First-principles data

- monoclinic HfO2 (P21/c), Sc on Hf's site next to a vacancy of O, on the O site with 3 Hf neighbours at a mean 2.08 Å, net spin 0 μB at charge +1 and 1 μB at charge 0, in a metastable form at charge 0: r2SCAN meta-GGA (remark: the host also self-traps holes; such values missed their lab check) emission FWHM at 0 K for hole capture in charge state 0 0.52 eV